Simulation summary

| Compound | Space group | Case | Theory | Remark | Result |
|---|---|---|---|---|---|
| zincblende GaAs | F-43m, no. 216 | (Zn_Ga–V_As) defect complex, net spin 0 μB at charge 0 and 1 μB at charge -1, in a metastable form at charge 0 | HISS | one charge is never the lowest (negative U); such values missed their lab check | vertical photoionization energy for electron emission from charge state -1 0.82 eV; vertical emission energy for radiative hole capture at charge state -1 0.90 eV |
| monoclinic ZrO2 | P21/c, no. 14 | Y_Zr, net spin 1 μB at charge 0 and 0 μB at charge -1 | hybrid DFT (HSE06) | the same atoms are lower as another defect; the host also self-traps holes; such energies were too low in their lab check | vertical photoionisation energy for hole release from charge state 0 1.80 eV |
| ZrSiO4 | I41/amd | P on Si's site, net spin 1 μB at charge -2 and 0 μB at charge -3, in a metastable form at charge -2 | hybrid DFT (HSE06) | it has rearranged away from the named sites; one charge is never the lowest (negative U); such energies were too low in their lab check | vertical photoionization energy for electron emission from charge state -3 2.92 eV; vertical emission energy for radiative hole capture at charge state -3 3.54 eV |
| 4H-SiC | P63mc | O on C's site next to interstitial H, on the quasi-cubic site of C, net spin 0 μB at charge +1 and 1 μB at charge 0, in a metastable form at charge +1 | hybrid DFT (HSE06) | such energies were too low in their lab check | vertical photoionization energy for electron emission from charge state 0 0.69 eV; vertical emission energy for radiative hole capture at charge state 0 2.45 eV |
| cassiterite (SnO2) | - | V_Sn, net spin 1 μB at charge -3 and 0 μB at charge -4 | HISS | an unsure charge correction; such values missed their lab check | vertical photoionization energy for electron emission from charge state -4 2.30 eV; vertical emission energy for radiative hole capture at charge state -4 1.75 eV |
| argutite (GeO2) | - | Ta_Ge, net spin 0 μB at charge +1 and 1 μB at charge 0 | HISS | such values missed their lab check | vertical photoionization energy for electron emission from charge state 0 1.69 eV; vertical emission energy for radiative hole capture at charge state 0 3.35 eV |
| monoclinic HfO2 | P21/c, no. 14 | (Ti_Hf–Li_i) defect complex, net spin 1 μB at charge +2 and 0 μB at charge +1 | DFT (r2SCAN) | the same atoms are lower as another defect; one charge would lose its carrier to a band; the host also self-traps holes; such energies were too low in their lab check | vertical photoionisation energy for hole release from charge state +2 0.63 eV |
| α-quartz SiO2 | - | (F_O–Hf_Si) defect complex, net spin 0 μB at charge +1 and 1 μB at charge 0, in a metastable form at charge +1 | hybrid DFT (HSE06) | it has rearranged away from the named sites; one charge is never the lowest (negative U); such energies were too low in their lab check | vertical photoionization energy for electron emission from charge state 0 6.01 eV; vertical emission energy for radiative hole capture at charge state 0 1.81 eV |